r²SCAN + spin-orbit coupling gives C₅H₃CdN₅O₂ (space group P2₁/c, no. 14) a valence-band spin-splitting energy of 0.00 meV, a k-linear spin-splitting coefficient of the valence band of 0.00 eV Å, a spin splitting ΔCB of 0.00 meV and a linear spin-splitting coefficient of the conduction band of 0.00 eV Å.
r²SCAN predicts that Au₄Ba₃Sn₄ (space group Immm, no. 71) has a (ρλ)_max (worst transport axis) of 60.1 ×10⁻¹⁶ Ω m².
r²SCAN gives Ga₂Rh₇Sr₃ (space group R-3m, no. 166) a (ρλ)_max (worst transport axis) of 43.0 ×10⁻¹⁶ Ω m².
r²SCAN predicts that Ce₂Ga₁₂Ni (space group P4/nbm, no. 125) has a n(Ga 4s) per atom summed over filled states of 1.0, a barycentre of the filled part of the Ga 4s band referenced to the Fermi energy of -6.66 eV, a n(Ga 4p) per atom summed over filled states of 2.0 and a barycentre of the filled part of the Ga 4p band referenced to the Fermi energy of -3.72 eV.
r²SCAN predicts that Sc2Pd (space group Fd-3m) has a free-carrier plasma frequency of 0.91 eV, a Fermi-surface rms average of vF of 0.95 ×10⁵ m/s and an interconnect figure of merit ρλ of 61.9 ×10⁻¹⁶ Ω m².
r²SCAN gives La5Pd5Au2 (space group C2/m) a CIE 1976 lightness of 73, a colour parameter a* of 2, a color parameter b* of 6 and a CIELAB chroma C* of 6.
r²SCAN+rVV10 predicts that Ruddlesden-Popper Ba₃S₇Zr₂ (space group I4/mmm, no. 139) has a ΔHf of -2.21 eV atom⁻¹.
r²SCAN predicts that Nb₂PdTa₂ (space group Fmmm, no. 69) has an elastic constant C44 of 27.0 GPa, an elastic constant C55 of 89.2 GPa and an elastic constant C66 of 53.3 GPa.
r²SCAN predicts that AlGa₃IrSr (space group Pmma, no. 51) has a density of states at the Fermi energy including spin-orbit interaction of 0.24 per eV per atom.
r²SCAN+rVV10 predicts that AgBi2S4 (space group Fd-3m) has a barycentre of the filled part of the S 3p band referenced to the Fermi energy of -2.40 eV.
r²SCAN gives Hf₂PdPt (space group Pmn2₁, no. 31) a (ρλ)_max (worst transport axis) of 19.8 ×10⁻¹⁶ Ω m².
HSE predicts that Tl3PuBr2Cl6 (space group C2/m) has a theoretical Eg (direct) of 0.19 eV.